First-principles data

- CuTi5Sb2 (space group C2/c, No. 15), point defect Li_Cu, on 1 of 4 sublattice sites: r²SCAN substitution energy 1.25 eV
- TiSnBa2O6 (space group Fm-3m, No. 225), point defect P_O, 4.17% P doping: r²SCAN ⟨dNN⟩ (dopant site, 2-fold coordination) 2.304 angstrom, ΔV/V (per-atom volumes) 4.063 %
- FeLa2MgO6 (space group R-3, No. 148): HSE06 (remark: doubtful: the run may have ended in a false, metastable or unconverged electronic or spin state) largest local spin magnetic moment μ_spin 1.859 μ_B
- ordered Ta0.5Nb0.5Zn (space group P4mm, No. 99): mBEEF mean atomic volume 16.5 Å³ per atom